First-principles data

1. bare Cu(111), reaction Ru(EtCp)2 → C14H17Ru* + H* (by C-H scission; Ru(EtCp)2 = bis(ethylcyclopentadienyl)ruthenium) at a full inhibitor layer of 3-hexyne (bound by hexyne → C6H9* + ½ H2; 2.7 per nm²), less one molecule per cell,, 1.48 nm² cell: r2SCAN+rVV10 (remark: the inhibitors move aside, over an unknown barrier) Bader charge of the reacting Cu atom at the transition state 0.20 e, Bader charge of the reacting C atom at the transition state -0.28 e, Bader charge of the reacting H atom at the transition state -0.10 e